DFT results

ceria (cerium dioxide) (Fm3̄m, cubic), carbon-on-oxygen substitution, x_C = 6.25% by PBEsol+D3(BJ) → total magnetic moment per cell 2 Bohr magnetons, maximum site-projected spin moment 0.446 Bohr magnetons
Sr₄IrO₆ (R3̄c, rhombohedral), chlorine-on-oxygen substitution, x_Cl = 4.17% by BLYP → total magnetic moment per cell 2.999 Bohr magnetons, maximum site-projected spin moment 0.533 Bohr magnetons
Ga₃SiCN₃ (Pm, monoclinic), neutral missing carbon atom, 32-site supercell by MS-B86bl → total magnetic moment per cell 2 Bohr magnetons, maximum site-projected spin moment 0.196 Bohr magnetons
K₂PdS₂ (Immm, orthorhombic), copper-on-palladium substitution, 1 out of 7 by DFT (r2SCAN) → total magnetic moment per cell 1 Bohr magnetons, maximum site-projected spin moment 0.385 Bohr magnetons
β-magnesium pyrovanadate, arsenic-on-oxygen substitution (site 2 of 7), x_As = 7.14% by LAK → total magnetic moment per cell 1 Bohr magnetons, maximum site-projected spin moment 0.910 Bohr magnetons
Zn₂In₃AlO₈ (R3̄m, rhombohedral), cadmium-on-indium substitution, 1 out of 6 by r2SCAN+rVV10 → total magnetic moment per cell 1 Bohr magnetons, maximum site-projected spin moment 0.162 Bohr magnetons
Mn₂FeTaO₆ (R3, rhombohedral), chromium-on-manganese substitution (site 1 of 2), 1 out of 8 by SOGGA → total magnetic moment per cell 17 Bohr magnetons, maximum site-projected spin moment 4.330 Bohr magnetons
NaMn3O6 (C2/m), S substituting for O (site 1 of 2), 1 in 18 by DFT (LDA) → total magnetic moment per cell 24 Bohr magnetons, maximum site-projected spin moment 2.525 Bohr magnetons
BaV₂F₆ (P3̄1m, trigonal), neutral missing fluorine atom, 27-site supercell by r2SCAN+D3(BJ)-ATM (remark: not the ground state) → total magnetic moment per cell 19 Bohr magnetons, maximum site-projected spin moment 2.486 Bohr magnetons
SrMnSn (P4/nmm, tetragonal), neutral native tin interstitial, 24-site supercell by optPBE-vdW → total magnetic moment per cell 0.028 Bohr magnetons, maximum site-projected spin moment 3.689 Bohr magnetons
CaH₂F₄ (Fddd, orthorhombic), neutral missing fluorine atom, 28-site supercell by DFT (r2SCAN) → total magnetic moment per cell 0.999 Bohr magnetons
α-mercuric sulfide, chromium-on-mercury substitution, 1 out of 12 by rVV10 → total magnetic moment per cell 3.93 Bohr magnetons, maximum site-projected spin moment 3.274 Bohr magnetons
Zr₂Sn₂S₃Se₅ (P3m1, trigonal), neutral tin-on-selenium antisite (site 5 of 5), 36-site supercell by AK13 (remark: doubtful) → total magnetic moment per cell 3.942 Bohr magnetons
SnGe₂C (P6̄m2, hexagonal), neutral missing tin atom, 32-site supercell by GAM (remark: doubtful: the moment doesn't fit the electron count, so bands are partly filled on this k-mesh) → total magnetic moment per cell 1.062 Bohr magnetons, maximum site-projected spin moment 0.165 Bohr magnetons
perovskite CsCaH3 (Pm-3m), neutral H vacancy, 40-atom cell by AM05 (remark: doubtful) → total magnetic moment per cell 0.000 Bohr magnetons, maximum site-projected spin moment 0.000 Bohr magnetons
GaSF, tin-on-gallium substitution in a sheet, 1 out of 12 by DFT (r2SCAN) → total magnetic moment per cell 1 Bohr magnetons, maximum site-projected spin moment 0.174 Bohr magnetons
gallium tantalate (Cmmm, orthorhombic), fluorine-on-oxygen substitution (next to 1 Ga and 2 Ta), 1 out of 16 by DFT-PBEsol → total magnetic moment per cell 0.969 Bohr magnetons, maximum site-projected spin moment 0.162 Bohr magnetons
lutetium orthovanadate (C2/c, monoclinic), sodium-on-vanadium substitution, 1 out of 4 by DFT-PBEsol → total magnetic moment per cell 4 Bohr magnetons, maximum site-projected spin moment 0.614 Bohr magnetons
Sn₆SiO₈ (I4̄m2, tetragonal), titanium-on-tin substitution, 1 out of 12 by DFT (r2SCAN) (remark: doubtful: the moment doesn't fit the electron count, so bands are partly filled on this k-mesh) → total magnetic moment per cell 1.333 Bohr magnetons, maximum site-projected spin moment 0.566 Bohr magnetons
GeBi2Te4 (R-3m), Nb substituting for Bi, 1 in 8 by r2SCAN+rVV10 → total magnetic moment per cell 2 Bohr magnetons, maximum site-projected spin moment 1.400 Bohr magnetons
Ca₂NbN₃ (Cmc2₁, orthorhombic), neutral hydrogen at an interstitial site, 36-site supercell by DFT-PBEsol → total magnetic moment per cell 1 Bohr magnetons, maximum site-projected spin moment 0.127 Bohr magnetons
potassium chloride, oxygen-on-chlorine substitution, x_O = 6.25% by DFT (LDA) → total magnetic moment per cell 1 Bohr magnetons, maximum site-projected spin moment 1.004 Bohr magnetons
Cu3Au-type Pd₃Sn, nickel-on-palladium substitution, 1 out of 24 by DFT (LDA) → total magnetic moment per cell 0.004 Bohr magnetons, maximum site-projected spin moment 0.001 Bohr magnetons
Ni2SiO4 (Fd-3m), Pt substituting for Ni, 1 in 8 by DFT (r2SCAN) → total magnetic moment per cell 14 Bohr magnetons, maximum site-projected spin moment 1.694 Bohr magnetons